the crystalline MoNi/amorphous Al₂O₃ interface, with 7 interfacial O atoms per nm² was studied in r2SCAN (remark: a learned potential made the glass), where its work function of the separated electrode equals 5.137 eV and its unrelaxed work of separation equals 2.085 J/m^2.
the crystalline HfNbN₂/amorphous HfO₂ interface was studied in r2SCAN (remark: a learned potential made the glass), where its work function of the separated electrode equals 4.636 eV and its unrelaxed work of separation equals 0.835 J/m^2.